{"formula": "TlCrTe2", "sg": "P-3m1", "xc": "r2SCAN", "remark": "the magnetic order is undecided", "net magnetic moment μ [μB per atom]": 0.00}
{"formula": "Ca2Cu6P5", "sg": "I4/mmm", "xc": "r2SCAN", "modulus of rigidity [GPa]": 55, "Young's modulus E [GPa]": 142}